First-principles data

rhombohedral Cd2 Pb3 Se2 Te3 in R3m, #160 / DFT-HSE06 / theoretical band gap: 0.71 eV
Lu3O4Br in P4/mmm / DD-PBE0 / theoretical band gap: 2.75 eV
tetragonal Co2 Ga2 Ir1 Mn2 Pd1 in P4mm, #99 / BEEF-vdW / theoretical band gap: 0.00 eV
In7Pb5 in Pmm2, +0.75% biaxial strain in the (001) plane / DFT-HSE06 / theoretical band gap: 0.00 eV